Calculated properties

- rhombohedral Ga$_2$Zn$_3$Se$_6$ (#146), As-on-Se substitution (site 1 of 4), 1 in 18: HSE06 theoretical widest gap near the Fermi level 1.920 eV, theoretical gap between filled and empty levels 0.000 eV